{"formula": "CaCu4Ni", "sg": "P-6m2", "xc": "DFT-HSE06", "elastic constant C33 [GPa]": 178.3, "elastic constant C44 [GPa]": 46.45, "Poisson's ratio (Hill)": 0.298}
{"formula": "AlBa2PPt6", "sg": "R-3m", "xc": "DFT-PBEsol", "elastic constant C33 [GPa]": 153.8, "elastic constant C44 [GPa]": 25.48, "Poisson's ratio (Hill)": 0.376, "aggregate compressional wave velocity V_P [km/s]": 3.715, "speed of sound (shear waves, polycrystal) [km/s]": 1.655, "Debye temperature from elastic wave velocities [K]": 202.6}
{"formula": "Mg5Ta4", "sg": "I4/mmm", "xc": "DFT-r2SCAN", "elastic constant C33 [GPa]": 141.8, "elastic constant C44 [GPa]": 82.51, "Poisson's ratio (Hill)": 0.233, "aggregate compressional wave velocity V_P [km/s]": 4.415, "speed of sound (shear waves, polycrystal) [km/s]": 2.606, "Debye temperature from elastic wave velocities [K]": 318.2}
{"formula": "ordered Ti2Ga0.5Al0.5N", "sg": "P-6m2", "xc": "DFT-PBEsol", "elastic constant C33 [GPa]": 303.5, "elastic constant C44 [GPa]": 133.6, "Poisson's ratio (Hill)": 0.208, "aggregate compressional wave velocity V_P [km/s]": 8.038, "speed of sound (shear waves, polycrystal) [km/s]": 4.880, "Debye temperature from elastic wave velocities [K]": 686.9}